{"compound": "SnPbSi₂Te₆", "space_group": "P312", "method": "DFT-HSE06", "remark": "doubtful: it includes the strain energy of another functional's geometry", "ΔE_mix vs. P-31m SnSiTe₃ and P-31m PbSiTe₃ [meV per atom]": -29.82}
{"compound": "ordered CoGa₀.₅Al₀.₅", "space_group": "P4/mmm", "method": "DFT-r2SCAN", "DOS within ~0.2 eV of E_F [states/eV per atom]": 0.504, "Fermi-surface average of v_F [10⁵ m/s]": 2.479, "polycrystalline shear modulus in the Voigt-Reuss-Hill approximation [GPa]": 108.3, "Young's modulus E in the Hill approximation [GPa]": 275.4, "elastic tensor component C11 [GPa]": 291.4, "elastic tensor component C12 [GPa]": 157.2}